1. Cd3MgS4 (P-43m): HSE06 (remark: doubtful: it includes the strain energy of another functional's geometry) ΔE_mix vs. F-43m MgS and F-43m CdS 0.658 meV/atom